DFT results

(0001)-oriented wurtzite GaN between short-circuited titanium-terminated TiC(111) electrodes, 8 cation planes thick, rock-salt TiC strained to fit the film, abrupt single-domain model, at the interface that the polarization points away from | r²SCAN+rVV10 (remark: not checked against measurements) | areal density of contacts from the film's N to the electrode's Ti: 11.4 per nm² | shortest length of contacts from the film's N to the electrode's Ti: 2.01 Å | mean length of contacts from the film's N to the electrode's Ti: 2.01 Å | areal density of contacts from the film's Ga to the electrode's Ti: 34.2 per nm² | shortest length of contacts from the film's Ga to the electrode's Ti: 3.23 Å | mean length of contacts from the film's Ga to the electrode's Ti: 3.23 Å